DFT results

r2SCAN gives oxygen impurity at the (11-22)[1-100] symmetric tilt boundary in hexagonal close-packed ruthenium (solute on the most highly compressed Ru site, 0.95 nm² of boundary per solute atom) (remark: this method missed its lab check) a segregation energy from an interstitial site in bulk Ru (negative if bound) of 0.30 eV.
HSE06 on r2SCAN geometries gives an O atom (neighbours Ga at 1.88 Å (which has 4 O), Ga at 2.00 Å (4 O), Ga at 2.01 Å (4 O); 1.76 Å from the defect) at an O vacancy holding one H (charge 0; as H on metal; the missing O was bonded to 3 Ga; nearest metals Ga at 1.7 Å, Ga at 1.9 Å, Ga at 2.2 Å, In at 3.1 Å and Ga at 3.4 Å) in amorphous indium gallium oxide with an atomic In:Ga ratio of 1:5 (remark: not checked against measurements; a learned potential made the glass; this form is never the stable one in HSE06) an isotropic ¹⁷O hyperfine coupling of -105 MHz, a principal ¹⁷O hyperfine value (smallest in size) of -91.0 MHz, a principal ¹⁷O hyperfine value (middle in size) of -92.0 MHz and a principal ¹⁷O hyperfine value (largest in size) of -131 MHz.
ωB97M-V//ωB97X-D3(BJ) predicts that gaseous Si2HCl5 (name: pentachlorodisilane) has a vertical ionization energy of 10.47 eV, an adiabatic ionization energy of 9.70 eV and an adiabatic electron affinity of 1.05 eV.
r2SCAN+rVV10//rev-vdW-DF2 predicts that the surface reaction MoI(ads) → Mo(ads) + I(ads) on Mo(110) (remark: the same calculation in rev-vdW-DF2 missed its lab check) has an activation barrier from the adsorbed reactant of 0.18 eV.
transition-state theory on rev-vdW-DF2//r2SCAN+rVV10 gives the reaction O-H* + SiPh(OMe)3 → O-SiPh(OMe)2* + MeOH (first ligand exchange) on a-SiO2 with 4.1 OH/nm² (1.45 nm² surface cell) (remark: r2SCAN+rVV10 missed its lab check on barriers; one patch of a glass that a learned potential made) a log10 of the rate constant of crossing the barrier in s⁻¹ (from the adsorbed state, 100 °C) of -4.6, a log10 of the rate constant of crossing the barrier in s⁻¹ (from the adsorbed state, 200 °C) of -1.0, a log10 of the rate constant of crossing the barrier in s⁻¹ (from the adsorbed state, 300 °C) of 1.3 and a log10 of the rate constant of crossing the barrier in s⁻¹ (from the adsorbed state, 400 °C) of 3.0.
RPBE-D3//r2SCAN+rVV10 gives NH2 adsorbed on hydroxylated wurtzite ZnO(10-10), with 3.0 terminal OH, 3.0 bridging OH and 3.0 H2O per nm² (adsorbed without dissociation, 0.75/nm²) (remark: not checked against measurements) an adsorption energy (negative if bound) of -0.51 eV.
HSE06 predicts that a Li interstitial in diamond cubic Si (at the global minimum of its migration energy profile) (remark: the same calculation in r2SCAN missed its lab check) has a relaxation volume (charge +1, Fermi level at the valence band top) of 6.2 Å³ and a relaxation volume (charge +1, Fermi level at the conduction band bottom) of 3.3 Å³.
rev-vdW-DF2 gives H adsorbed on Co/Si-terminated CoSi(100) (H coverage 10.3 atoms/nm² (8 per cell), most weakly bound adatom at its most stable site, the rest staying adsorbed) (remark: metastable, as a structure with two adatoms bonded lies lower) a vibrational frequency of H in the fixed host (lowest of three modes) of 299 cm⁻¹, a vibrational frequency of H in the fixed host (middle of three modes) of 527 cm⁻¹ and a vibrational frequency of H in the fixed host (highest of three modes) of 1958 cm⁻¹.
ωB97M-V/SMD//B3LYP-D4 with 12 explicit outer waters predicts that aqueous complex formation ([Cu(H2O)6]^2+ + CHO2^- = [Cu(CHO2)(H2O)5]^+ + H2O) (ligand, in any protonation state: formate) (remark: this method missed its lab check; the method's mean absolute error on like measurements is 1.8 log units) has a log10 of the binding constant at 25 °C of 2.8 and a standard Gibbs energy of reaction at 25 °C of -16.0 kJ/mol.
HSE06 on r2SCAN geometries predicts that an O atom (bonded to 3 In; 2.62 Å from the defect) at an O vacancy holding one H (charge +1; as H on metal; the missing O was bonded to 4 In; nearest metals In at 2.1 Å, In at 2.2 Å, In at 2.3 Å, In at 2.6 Å and In at 3.5 Å) in amorphous In-Ga-Zn oxide (In:Ga:Zn = 10:1:1) (remark: such values missed their lab check; a learned potential made the glass) has a quadrupole coupling C_Q of ¹⁷O of 5.49 MHz.
harmonic transition-state theory on optB88-vdW//rev-vdW-DF2 predicts that the elementary step AlHCl* + * → AlH* + Cl* on RuAl(100) with Al termination (remark: the same calculation in rev-vdW-DF2 missed its lab check on barriers) has a log10 of the forward rate constant in s⁻¹ (200 °C) of 7.8, a log10 of the forward rate constant in s⁻¹ (300 °C) of 8.7, a log10 of the forward rate constant in s⁻¹ (400 °C) of 9.3 and a log10 of the backward rate constant in s⁻¹ (300 °C, per site at unit coverages) of 9.2.
PBE0-D3(BJ)//ωB97X-D3(BJ) gives the fragmentation of gaseous Ir(CO)2(NO) into Ir(CO)2 and NO⁻ upon electron capture (remark: not checked against measurements) a thermochemical threshold energy at 0 K of 1.98 eV.
r2SCAN+rVV10 predicts that a short-circuited metal-ferroelectric-metal stack of orthorhombic Pca2_1 HfO2(001) with SrO-terminated SrVO3(001) on both sides (8 cation planes thick, cubic perovskite SrVO3 strained to fit the film, abrupt single-domain model, polarization counted from cubic fluorite) (remark: not checked against measurements; the electrode is strained by up to 7.2%) has an out-of-plane polarization in the film's middle as a share of the bulk's of 114 %.
DD-PBE0 on HSE06 geometries gives an Al-site vacancy in α-Al2O3 (charge 0, spin 3/2, about C3 symmetry, nucleus: Al with 6 O at 1.82 to 1.98 Å, 1.93 Å from the atom with the most spin, mean of 3 alike) (remark: the ground state is unsure; the isotropic part lacks core polarization) an isotropic ²⁷Al hyperfine coupling a of -8.45 MHz and an axial ²⁷Al hyperfine coupling b (A∥ = a + 2b) of 0.51 MHz.
HSE06 gives an O atom (bonded to 3 Al at 1.78 to 2.06 Å; 2.2 Å from the defect's centre; 5.4 Å into the amorphous Al2O3 from the interface) at interstitial H (charge +1; 4.2 Å into the amorphous Al2O3 from the interface) in a stack of bixbyite-In2O3(001)/a-Al2O3 heterostructure (remark: one small model of the interface; includes a wider rearrangement of the stack) an intrinsic-atomic-orbital (IAO) charge of O (ground state) of -0.90 e.
r2SCAN+rVV10 predicts that P21/c monoclinic ZrO2 with 3.12% Gd and 3.12% Sc cation-site substitution and 1.56% compensating O-site vacancies (unstressed, disorder represented by a single Zr30GdScO63 quasirandom cell) has an effective coordination number of O of 3.4 and a mean bond length of O of 2.143 Å.